DFT results

gaseous SbCl3(OMe2)⁻, doublet, in loosely held pieces, anion of: trichloro(dimethyl ether)antimony
functional: ωB97X-D3(BJ)
minimum Sb-Cl distance: 2.370 Å
d(Sb–O): 4.620 Å

first transition state in the aqueous cleavage of the Si-Si bond of Si(OH)2-Si on an edge of a ten-atom cage cut from silicon and capped with H, as on a (100) face (a cluster model of silicon) by NH2O⁻, 3 further explicit waters, etchant at 1 mol/L, associative path; at this point: Si-O forms
functional: B3LYP-D4/C-PCM
d(Si–Si) for the bond to the leaving group: 2.358 Å
imaginary frequency magnitude: 117 cm^-1
length of the forming Si–O bond: 2.468 Å
attack angle relative to the bond to the leaving group: 81 degrees

In at the (20-21)[1-210] symmetric tilt grain boundary of hcp Ru, substituting on the most compressed Ru site, one solute atom per 0.72 nm²
functional: r2SCAN meta-GGA
remark: this method missed its lab check
energy of the segregated solute minus that of the solute on a substitutional site in bulk Ru: -0.05 eV

wurtzite GaN co-doped with Ca (8.33% of cation sites) and Ti (8.33% of cation sites), (0001) film at 0% biaxial strain, one quasi-random Ga40Ca4Ti4N48 cell
functional: DFT-LDA
remark: not checked against measurements
longitudinal bulk acoustic wave velocity along the c axis, open circuit: 7.49 km s⁻¹

an extra Ti atom in amorphous Al2O3, mean over cells' lowest sites
functional: DD-PBE0 on r2SCAN geometries
remark: not checked against measurements; a learned potential made the glass; charge or spin leaves the guest in some cells; an electronic state is unsure
(2+/1+) level relative to the valence band maximum: 5.58 eV
(1+/0) level relative to the valence band maximum: 5.76 eV

baddeleyite-type HfO2, nitrogen at the oxygen position neighboring indium at the hafnium position (N_O–In_Hf), charge +3, spin 1/2, on the O site with 3 Hf at a mean 2.08 Å, about C1 symmetry, nucleus: Hf with 6 O at 2.06 to 2.16 Å and 1 N at 2.43 Å, 2.43 Å from the atom with the most spin
functional: DD-PBE0 on HSE06 geometries
remark: the isotropic part lacks core polarization
isotropic component of the ¹⁷⁷Hf hyperfine tensor: -8.24 MHz
dipolar ¹⁷⁷Hf hyperfine coupling constant T (A∥ = a_iso + 2T): -0.77 MHz

GaN, gallium vacancy defect neighboring beryllium at the gallium position (Vac_Ga–Be_Ga), in its lowest form at each charge
functional: r2SCAN meta-GGA
remark: not checked against measurements
lowest eigenvalue of the elastic dipole tensor in charge state -2, with the Fermi level at the VBM (positive for lattice expansion): -8.7 eV
intermediate principal value of the elastic dipole tensor (positive = expansive) for charge state -2, Fermi level at the VBM: -5.7 eV
most positive principal value of the elastic dipole tensor for charge state -2, Fermi level pinned at the VBM (positive for an expansive defect): -1.0 eV

silver atom replacing aluminum at the Σ3 [1-10](112) symmetric tilt grain boundary in RhAl of CsCl type, substituting for Al 1.3 Å from the boundary plane, one solute atom per 0.87 nm²
functional: r2SCAN meta-GGA
remark: not checked against measurements
energy of the segregated solute minus that of the solute on a substitutional site in bulk RhAl: -0.42 eV